Calculated properties

β-Ga2O3 (space group C2/m), As on O's site, on the O site with 3 Ga neighbours at a mean 1.87 Å, net spin 0 μB at charge +1 and 1 μB at charge 0, in a metastable form at charge 0 by hybrid DFT (HSE06) (remark: one charge is never the lowest (negative U); the host also self-traps holes; such energies were too low in their lab check) -> vertical photoluminescence energy for hole capture at charge 0 1.93 eV
monoclinic HfO2, As_O, 3-fold Hf-coordinated O site, mean distance 2.08 Å, total magnetic moment 0 μB for q = +5 and 1 μB for q = +4, metastable configuration for q = +4 by HISS (remark: it has rearranged away from the named sites; one charge is never the lowest (negative U); the host also self-traps holes; such values missed their lab check) -> vertical photoluminescence energy for hole capture at charge +4 0.86 eV, vertical optical ionization energy, hole to the valence band, initial charge state +5 4.59 eV